Calculated properties

Within DFT-PBEsol, orthorhombic TaZn2 intermetallic in Cmmm, no. 65 (+1.6% uniaxial strain along [001], other dimensions held) is found to have a N(E) within ~0.2 eV of EF of 0.293 states/eV per atom, an energy relative to the unstrained structure of 2.115 meV/atom and a σ_uniaxial (tensile > 0) of 3.085 GPa.
cubic barium osmium aluminum oxide (Ba2OsAlO6) in Fm-3m, no. 225 was studied in LAK (remark: not the ground state; doubtful: a missing or small moment may come from starting with too little spin, or none), where its atomic volume equals 13 Å3/atom.
orthorhombic ZnGeN2 in Pna21 (-3% biaxial strain in the (001) plane) was studied in PET-OMat-S (machine-learned potential), where its energy relative to the unstrained structure equals 26.05 meV/atom and its mean in-plane stress σ∥ (positive = tensile) equals -12.41 GPa.
NiC3Sb4 in I-42m (at 4 GPa) was studied in PET-OMat-S (machine-learned potential), where its atomic volume equals 18 Å3/atom.
orthorhombic ordered Hf0.75Zr0.25O2 in Pmm2, no. 25 (+2% uniaxial strain along [010]) was studied in DFT-PBE, where its energy relative to the unstrained structure equals 2.824 meV/atom and its σ_uniaxial (tensile > 0) equals 4.105 GPa.
Within DFT-PBEsol, tetragonal NbNiAl2 intermetallic in I-4m2, no. 119 is found to have a heat of formation of -0.3 eV atom⁻¹.
hexagonal ordered CuTe0.5Se0.5 in P-6m2, no. 187 (-3% biaxial strain in the (0001) plane) was studied in DFT-PBE, where its lowest Γ-point phonon frequency excluding acoustic modes (imaginary reported as negative) equals 90.49 cm-1.
trigonal ordered Cd0.5Hg0.5S in P3m1, no. 156 (+1.6% biaxial strain in the (10-10) plane) was studied in DFT-PBEsol, where its c lattice constant equals 6.859 Å, its density ρ equals 6.137 g/cm³, its average nearest-neighbor distance equals 2.544 Å, its minimum first-shell distance around Hg equals 2.555 Å, its longest Hg bond length in the first coordination shell equals 2.564 Å and its ε⊥ (normal to the (10-10) plane) equals -1.821 %.
trigonal GaIn2As2Sb in P3m1, no. 156 was studied in DFT-PBE (remark: doubtful: it includes the strain energy of another functional's geometry), where its heat of formation equals -0.2 eV atom⁻¹.
rhombohedral hafnium tin oxide (HfSnO4) in R-3m, no. 166 was studied in vdW-DF, where its electron band mass equals 0.37 m₀.
Ag3SbO4 in P-43n was studied in DFT-PBE (remark: doubtful), where its N(E) within ~0.4 eV of EF equals 0.169 states/eV per atom.
Within DFT (LDA), CuPt-ordered InGaSb2 in R3m (-1% biaxial strain in the (0001) plane) is found to have a lowest Γ-point phonon frequency excluding acoustic modes (imaginary reported as negative) of 34.69 cm-1.
Within RPBE, trigonal ordered GaP0.5Sb0.5 in P3m1, no. 156 is found to have a heat of formation of -0.2 eV atom⁻¹.
Within DFT-r2SCAN, monoclinic Hf2TiSiO8 in Pm, no. 6 is found to have a heat of formation of -3.4 eV atom⁻¹.
Within DFT-r2SCAN, orthorhombic thallium manganese bismuth fluoride (Tl4MnBiF9) in Pmc2_1, no. 26 is found to have a magnetic moment of 0.3 Bohr magnetons per atom.
Within MACE-MPA-0 (machine-learned potential), orthorhombic yttrium scandate (YScO3) in Imma, no. 74 is found to have a relative energy vs. the R-3c polymorph of -34.28 meV/atom.